Calculated properties

Task: estimate the WC result for Li₂InAlSSe₃ (space group P1).
Answer: theoretical band gap Eg 2.26 eV

Q: What does PBEsol give for Pt3S3TeSe2 (space group Cm)?
A: The electronic DOS in a window of about ±0.2 eV centered on the Fermi energy is 0.183 states/eV per atom.

Q: What does HSE06 give for Mn2CoGe (space group P4/mmm) (remark: doubtful: it relaxed to a cell whose proportions differ from the given one's by over 8%)?
A: The mean atomic volume is 14.9 Å3/atom.

Q: What does MS2 give for Hf2ZrTiO8 (space group C2/m)?
A: The theoretical lowest direct band-gap energy E_dir is 2.879 eV.

Q: What does M11-L give for Ru2IrO6 (space group P-3m1)?
A: The electronic DOS in a window of about ±0.2 eV centered on the Fermi energy is 0.318 states/eV per atom.

Q: What does HISS+SOC give for TaNbTe₄ (space group R3m)?
A: The theoretical band gap Eg is 0.00 eV.

Task: estimate the vdW-DF-cx result for Ga₂Se₂S (space group R3m) (remark: without LO-TO splitting).
Answer: highest Γ-point phonon frequency 314 cm-1

Task: estimate the PBEsol result for Ta₂Al₃ (space group Cmcm).
Answer: electronic DOS in a window of about ±0.2 eV centered on the Fermi energy 0.580 states/eV per atom

Task: estimate the r2SCAN+D3(BJ) result for Hf₂Ti₂SnS₁₀ (space group C2/m).
Answer: lattice parameter along the a axis 21.91 Å, lattice parameter b 3.547 Å, cell length c 8.470 Å, density 4.652 g/cm3, average nearest-neighbor distance ⟨dNN⟩ 2.462 Å and β angle of the conventional unit cell 104.7 degrees

Task: estimate the PBEsol result for Mo₆Ni₇ (space group R-3m) (+2% uniaxial strain along [1-100]).
Answer: electronic DOS in a window of about ±0.4 eV centered on the Fermi energy 1.192 states/eV per atom, E(ε) − E(0) 3.765 meV atom⁻¹ and σ (uniaxial, tension positive) 5.027 GPa

Task: estimate the SCAN result for Pt₆GeSi₂ (space group Cmcm) (remark: doubtful: it includes the strain energy of another functional's geometry).
Answer: ΔEf -0.77 eV atom⁻¹

Task: estimate the BEEF-vdW result for Cs₂CdClI₃ (space group Immm).
Answer: electron band mass 0.47 m0

Q: What does PBEsol give for BaBiCuTe₃ (space group Cmcm)?
A: The mean atomic volume is 30.6 Å3/atom.

Task: estimate the Stillinger-Weber (force field) result for Cd₅Zn₂S₆Se (space group R3m).
Answer: mean atomic volume 23.7 Å3/atom

Task: estimate the r2SCAN result for Mg₂Hg₂S₃Te (space group R3m).
Answer: mean atomic volume 26.9 Å3/atom

Q: What does r2SCAN give for Mg₄SnSiO₈ (space group P3m1)?
A: The mean atomic volume is 11.2 Å3/atom.

Q: What does rVV10 give for Ag₂S₃ (space group R-3m) (at 7.5 GPa)?
A: The mean atomic volume is 17.4 Å3/atom.

Task: estimate the PBEsol result for Rb₂K₂ZnP₂ (space group R-3m).
Answer: C33 42.85 GPa, C44 5.45 GPa, Voigt-Reuss-Hill Poisson ratio ν_VRH 0.284, aggregate compressional wave velocity VP 3.340 km/s, transverse elastic wave velocity in the polycrystal 1.834 km/s and Debye temperature derived from elastic moduli 185.7 K

Task: estimate the PBE0 result for LaOsSbO₆ (space group P312).
Answer: max. atomic spin moment ms 1.659 μ_B

Q: What does r2SCAN give for GdOH (space group R-3m)?
A: The electron band mass is 0.71 m0.

Q: What does EAM (force field) give for NiAg3 (space group P4/nmm)?
A: The mean atomic volume is 15.8 Å3/atom.

Task: estimate the PBEsol result for Co₅Si (space group P-3m1).
Answer: electronic DOS in a window of about ±0.2 eV centered on the Fermi energy 1.355 states/eV per atom, spin polarization P close to the Fermi level -64.93 % and max. atomic spin moment ms 1.590 μ_B

Task: estimate the PBEsol result for IrAlO₄ (space group I4₁md) (at 2.5 GPa).
Answer: mean atomic volume 9.7 Å3/atom

Q: What does PBEsol give for Ga₄AlN₂As₃ (space group R3m) (at 5 GPa)?
A: The mean atomic volume is 16.8 Å3/atom.

Q: What does PBEsol give for MgCdZn₄O₆ (space group P3) (+3% biaxial strain in the (0001) plane)?
A: The E(ε) − E(0) is 11.86 meV atom⁻¹ and the mean biaxial stress (tension positive) is 4.991 GPa.

Q: What does BLYP give for WCu (space group Pmma)?
A: The electronic DOS in a window of about ±0.2 eV centered on the Fermi energy is 0.649 states/eV per atom and the ⟨vF⟩ is 4.533 10⁵ m/s.

Task: estimate the PBEsol result for magnesium metasilicate post-perovskite (space group Cmcm) (-1.2% uniaxial strain along [100]).
Answer: electron band mass 0.38 m0

Task: estimate the r2SCAN result for PbVO₃ (space group P4/mmm).
Answer: bulk modulus B 206 GPa

Q: What does MS-PBEl give for Si₂H₂Cl₄ (space group P2₁/c) (+0.5% uniaxial strain along [001]) (remark: doubtful)?
A: The electron band mass is 2.02 m0.

Q: What does MS-B86bl give for Ni₂Al₃ (space group P6₃/mmc) (at 6 GPa)?
A: The theoretical band gap Eg is 0.00 eV.

Q: What does PBEsol give for BaSrMgS₂I₂ (space group Cmcm) (remark: doubtful)?
A: The hole eff. mass (directional harmonic avg.) is 0.787 m0.

Task: estimate the HSE06 result for La₅AgS₈ (space group I-4) (+1.6% biaxial strain in the (100) plane) (remark: doubtful).
Answer: hole eff. mass (directional harmonic avg.) 1.062 m0